Computed values

| crystal | space group | theory | remark | alloy formation enthalpy from the P4/nmm parent compounds LaOH and YOH [meV atom⁻¹] |
|---|---|---|---|---|
| LaY7O8H8 | P4mm | r²SCAN+rVV10 | doubtful: it includes the strain energy of another functional's geometry | 10.73 |
| La5Y3O8H8 | P-4m2 | r²SCAN+rVV10 | doubtful: it includes the strain energy of another functional's geometry | 20.10 |